Calculated properties

AMSET (r²SCAN's bands fitted to HSE06's, with spin-orbit coupling) gives Na5AgI4 (space group I4/mmm) an AMSET hole drift mobility at T = 300 K of 9.66 cm2/V·s, an AMSET-predicted Seebeck coefficient α at n<sub>h</sub> = 10¹⁹ cm⁻³ and T = 300 K of 272 uV/K, a second-best-axis μ<sub>p</sub> at 300 K computed with AMSET of 14 cm2/V·s, an inverse hole lifetime due to polar phonons in the impurity-free crystal at 300 K of 270.5 per ps, a Fröhlich scattering fraction for holes in the impurity-free crystal at 300 K of 99 % and a σ (p = 10¹⁹ cm⁻³, 300 K, AMSET) of 40 S/cm.

AMSET without the carriers' screening of phonons (r²SCAN's bands fitted to HSE06's, with spin-orbit coupling) predicts that YCu<sub>2</sub>ScTe<sub>4</sub> (space group P2/m, no. 10) has an AMSET hole drift mobility at T = 300 K of 146 cm2/V·s, an AMSET-calculated p-type power factor maximized over carrier concentration at 300 K of 6.5 μW/(cm K²), an AMSET-predicted Seebeck coefficient α at n<sub>h</sub> = 10¹⁹ cm⁻³ and T = 300 K of 171 uV/K, a maximum p-type thermoelectric figure of merit at 300 K (assumed κ<sub>L</sub>) of 0.13, a second-best-axis μ<sub>p</sub> at 300 K computed with AMSET of 103 cm2/V·s and an inverse hole lifetime due to polar phonons in the impurity-free crystal at 300 K of 41.6 per ps.

AMSET without the carriers' screening of phonons (r²SCAN's bands fitted to HSE06's, with spin-orbit coupling) predicts that BeCdSn<sub>2</sub>P<sub>4</sub> (space group I-4, no. 82) has an AMSET hole drift mobility at T = 300 K of 300 cm2/V·s, an AMSET-calculated p-type power factor maximized over carrier concentration at 300 K of 17.0 μW/(cm K²), an AMSET-predicted Seebeck coefficient α at n<sub>h</sub> = 10¹⁹ cm⁻³ and T = 300 K of 258 uV/K, a maximum p-type thermoelectric figure of merit at 300 K (assumed κ<sub>L</sub>) of 0.38, a second-best-axis μ<sub>p</sub> at 300 K computed with AMSET of 322 cm2/V·s and an inverse hole lifetime due to polar phonons in the impurity-free crystal at 300 K of 12.9 per ps.

AMSET without the carriers' screening of phonons (r²SCAN's bands fitted to HSE06's, with spin-orbit coupling) gives Cu<sub>2</sub>ZnSiSe<sub>2</sub>S<sub>2</sub> (space group P1, no. 1) (temperature: 300, bands: hse06, carriers: holes, doping: 19) an AMSET hole drift mobility at T = 300 K of 72 cm2/V·s, a second-best-axis μ<sub>p</sub> at 300 K computed with AMSET of 46 cm2/V·s, a Fröhlich scattering fraction for holes in the impurity-free crystal at 300 K of 95 %, an inverse hole lifetime due to polar phonons in the impurity-free crystal at 300 K of 33.0 per ps, a hole mobility at p = 10¹⁹ cm⁻³ and 300 K (AMSET) of 33 cm2/V·s and a σ (p = 10¹⁹ cm⁻³, 300 K, AMSET) of 53 S/cm.